Computed values

Crystal  System  Method  Remark  Result
a 3-atom Mn cluster on 4H-SiC(0001), with one H on each top Si atom  lowest form found, including any reaction with the surface  r²SCAN+rVV10  this method missed its lab check; it reacts with the surface, and a lower structure may well be missing  binding energy per atom relative to isolated adatoms (positive = bound) 0.82 eV; E_b/n relative to isolated gas-phase atoms (positive = bound) 1.72 eV
Ru_2 on clean GaAs(110)  minimum-energy geometry found, adsorbate–surface reaction allowed  HSE06+D3(BJ)//r²SCAN+rVV10  the same calculation in r2SCAN+rVV10 missed its lab check; an atom lies within the surface; it reacts with the surface, and a lower structure may well be missing  binding energy per atom relative to isolated adatoms (positive = bound) 0.74 eV
a 2-atom Mg cluster on Si(100)-(2×1), with one H on each dimer atom  lowest form found, unreacted with the surface  GGA-PBEsol  the same calculation in r2SCAN+rVV10 missed its lab check; the intact adatom is only metastable  binding energy per atom relative to isolated adatoms (positive = bound) 0.17 eV; detachment energy of one atom to an isolated adatom 0.33 eV
2-atom Bi cluster on bare β-Si3N4(0001)  putative global minimum, unreacted with the surface  GGA-PBEsol  the same calculation in r2SCAN+rVV10 missed its lab check; the surface is metastable, as it has a lower form  binding energy per atom relative to isolated adatoms (positive = bound) 0.62 eV; detachment energy of one atom to an isolated adatom 1.24 eV; E_b/n relative to isolated gas-phase atoms (positive = bound) 3.70 eV
Ru_3 cluster on Mo(110) with a 1/2 ML (2×1) O overlayer in threefold hollows  minimum-energy geometry found, adsorbate–surface reaction allowed  RPBE  the same calculation in r2SCAN+rVV10 missed its lab check; may include a change of the surface itself; it reacts with the surface, and a lower structure may well be missing  binding energy per atom relative to isolated adatoms (positive = bound) 0.12 eV
a 4-atom Sn cluster on α-cristobalite SiO2(101) with 2.4 OSiMe3 and 2.4 OH per nm²  lowest form found, unreacted with the surface  GGA-PBEsol  the same calculation in r2SCAN+rVV10 missed its lab check; an atom lies within the surface; includes the cost of raising sunken adatoms to the surface  binding energy per atom relative to isolated adatoms (positive = bound) 2.00 eV
a 5-atom In cluster on monolayer MoSe2  lowest form found, unreacted with the surface  GGA-PBEsol  the same calculation in r2SCAN+rVV10 missed its lab check; a larger cell may hold a lower, longer shape  binding energy per atom relative to isolated adatoms (positive = bound) 0.62 eV; detachment energy of one atom to an isolated adatom 0.68 eV; E_b/n relative to isolated gas-phase atoms (positive = bound) 1.83 eV; dissociation energy into adsorbed 3-atom and 2-atom clusters 1.62 eV